Q: What does r²SCAN give for a (101)-oriented Co2RhSc3 surface (P4/mmm) (8.9 Å thin film) (remark: doubtful)?
A: The electron work function is 3.41 eV.

Q: What does r2SCAN+rVV10 give for a (100)-oriented Ni3V2 surface (Cmcm) (12.6 Å thin film)?
A: The electron work function is 4.60 eV.

Task: estimate the HSE06 result for the (100) surface of VW2GeSi5 (Fmm2) (4.5 Å film).
Answer: electron work function 4.47 eV

Task: estimate the r2SCAN+SOC result for a (001)-oriented Sc4BBi2 surface (I4/mmm) (15.0 Å thin film).
Answer: electron work function 2.93 eV

Task: estimate the r²SCAN result for a (110) thin film of GaAuZr (approximately 13 Å thick).
Answer: electron work function 4.04 eV

Task: estimate the r²SCAN result for a (0001) thin film of Sn3Cu2 (approx. thickness 13 Å, Al instead of the outermost Sn).
Answer: electron work function 4.18 eV

Q: What does LDA give for a (001)-oriented Al2MnGe surface (Cmcm) (3.9 Å thin film)?
A: The electron work function is 3.82 eV.

Q: What does LDA give for a (100) thin film of Co2CaSi2 (approx. thickness 10 Å, Pd instead of the outermost Co)?
A: The electron work function is 4.30 eV.

Task: estimate the HSE06 result for a (100)-oriented ordered Hf0.5Ti0.5C surface (Pmmn) (9.5 Å thin film).
Answer: electron work function 3.45 eV

Q: What does r²SCAN give for a (10-10)-oriented PbCdCa surface (P-62m) (20.0 Å thin film)?
A: The electron work function is 3.18 eV.

Task: estimate the r2SCAN+SOC result for a (11-20)-oriented Mo4W3Nb2 surface (P-3m1) (4.5 Å thin film).
Answer: electron work function 4.40 eV

Q: What does v2-sregTM give for a (001) thin film of In2CuLa (thickness t ≈ 11 Å (ordered-cell indices), Cd substitution at the outermost In sites)?
A: The electron work function is 3.92 eV.

Q: What does r2SCAN+SOC give for the (010) surface of TaSiC2 (Cm) (6.5 Å film)?
A: The electron work function is 4.05 eV.

Q: What does r2SCAN+SOC give for a (010)-oriented AlNb5 surface (Cmmm) (13.6 Å thin film)?
A: The electron work function is 4.78 eV.

Task: estimate the HSEsol result for the (110) surface of FeIrCo4 (Pmmm) (6.2 Å film) (remark: not the ground state; doubtful).
Answer: electron work function 5.13 eV

Q: What does r²SCAN give for a (110)-oriented zircon-type CrYO4 surface (7.5 Å thin film)?
A: The electron work function is 5.26 eV.

Q: What does r2SCAN+D3(BJ)-ATM give for the (010) surface of Ti5Nb (Amm2) (4.9 Å film)?
A: The electron work function is 3.41 eV.

Task: estimate the PBEsol result for a (110)-oriented Ti2HfC3 surface (I4/mmm) (13.3 Å thin film).
Answer: electron work function 4.33 eV

Task: estimate the HSE06 result for a (110)-oriented RuMoHf2 surface (P4/mmm) (4.6 Å thin film).
Answer: electron work function 3.89 eV

Q: What does HSE06 give for a (100)-oriented Ir2TaScCa surface (I-4m2) (4.3 Å thin film)?
A: The electron work function is 3.30 eV.

Q: What does PBEsol give for a (001) thin film of Pt3RhNb (thickness ≈ 8 Å, indexed as {110} in the underlying tetragonal cell, Ti substituted for the outermost Nb)?
A: The electron work function is 5.01 eV.

Task: estimate the PBEsol result for a (10-10)-oriented NiCa6As2 surface (P-62m) (13.6 Å thin film).
Answer: electron work function 2.53 eV

Q: What does PBEsol+SOC give for a (10-10)-oriented Cu3Ag2Co surface (P-3m1) (9.2 Å thin film)?
A: The electron work function is 4.51 eV.

Q: What does r²SCAN give for a (100) thin film of IrPTe (≈10-Å-thick layer, indices in the ordered crystal's lattice basis)?
A: The electron work function is 4.89 eV.

Task: estimate the mBEEF result for a (10-10)-oriented AlIn2La6 surface (P-62m) (7.3 Å thin film).
Answer: electron work function 3.02 eV

Task: estimate the AM05 result for the (11-20) surface of TiVMo2N4 (P3m1) (5.6 Å film).
Answer: electron work function 3.48 eV

Q: What does r²SCAN give for the (100) surface of Ca2In3 (Fdd2) (5.4 Å film)?
A: The electron work function is 3.42 eV.

Task: estimate the r²SCAN result for a (11-20)-oriented PdSrP surface (P6_3/mmc) (6.1 Å thin film).
Answer: electron work function 3.23 eV

Q: What does HISS give for a (110)-oriented AlV8Ge2 surface (C2/m) (7.9 Å thin film)?
A: The electron work function is 3.91 eV.

Q: What does TM give for a (0001)-oriented W3Ti2 surface (R-3m) (9.1 Å thin film)?
A: The electron work function is 3.58 eV.

Q: What does r2SCAN+D3(BJ)-ATM+SOC give for a (100)-oriented PtB surface (I4/mmm) (9.5 Å thin film)?
A: The electron work function is 5.16 eV.

Task: estimate the WC result for a (10-11)-oriented SnPd4Y2 surface (R-3m) (7.7 Å thin film).
Answer: electron work function 3.01 eV